First-principles data

Within PBE+D3(BJ), NbS4W (space group P-3m1, No. 164) is found to have a crystal density of 6.229 g/cm3, an avg. NN distance rNN of 2.434 Å, a cell parameter a of 3.224 Å, a c-axis lattice parameter of 23.98 Å and an average of the 6 shortest interatomic distances from the Nb site of 2.449 Å.
As measured, AgNaO (I4/mmm) has a = 9.52, c = 4.617 Å. Within GGA-PBEsol, AgNaO (space group I4/mmm, No. 139) (initialized in the I-4m2 phase) is found to have a crystal density of 4.801 g/cm3, an avg. NN distance rNN of 2.141 Å, a cell parameter a of 9.360 Å, a c-axis lattice parameter of 4.638 Å and a closest interatomic contact involving silver of 2.044 Å.
Measurements on YIn3 (Pm-3m) find a = 4.594 Å (300 K, X-ray diffraction). AuCu3-type YIn3 (space group Pm-3m) was studied in GGA-PBEsol, where its crystal density equals 7.560 g/cm3, its avg. NN distance rNN equals 3.229 Å, its cell parameter a equals 4.566 Å and its average of the 12 shortest interatomic distances from the In site equals 3.229 Å.
In the lab, BNi6Si2 (P-62m) shows a = 6.105, c = 2.875 Å (Fe2P type (C22)). BNi6Si2 (space group P-62m, No. 189) was studied in GGA-PBE, where its crystal density equals 7.482 g/cm3, its avg. NN distance rNN equals 2.236 Å, its cell parameter a equals 6.131 Å, its c-axis lattice parameter equals 2.857 Å and its mean distance between the Ni site and its first-shell neighbors equals 2.421 Å.
ScAlN2 (space group Pna21) was studied in GGA-PBEsol, where its crystal density equals 3.485 g/cm3, its avg. NN distance rNN equals 1.931 Å, its cell parameter a equals 5.802 Å, its b-axis length equals 6.848 Å, its c-axis lattice parameter equals 4.796 Å and its closest interatomic contact involving aluminum equals 1.876 Å.
La4N2Te3 (space group Pnnm) was studied in GGA-PBE, where its crystal density equals 5.882 g/cm3, its avg. NN distance rNN equals 2.704 Å, its cell parameter a equals 7.787 Å, its b-axis length equals 16.62 Å, its c-axis lattice parameter equals 4.216 Å and its mean distance between the Te site and its first-shell neighbors equals 3.301 Å.
In the lab, Mg (P63/mmc) shows a density of 1746 kg/m³ (293 K). magnesium (space group Fm-3m, No. 225) was studied in GGA-PBEsol, where its crystal density equals 1.785 g/cm3, its avg. NN distance rNN equals 3.174 Å, its cell parameter a equals 4.489 Å and its average of the 12 shortest interatomic distances from the Mg site equals 3.174 Å.
Sr2MgOsO6 (space group Fm-3m) was studied in GGA-PBEsol, where its crystal density equals 6.634 g/cm3, its avg. NN distance rNN equals 2.100 Å, its cell parameter a equals 7.864 Å and its average of the 6 shortest interatomic distances from the Mg site equals 2.015 Å.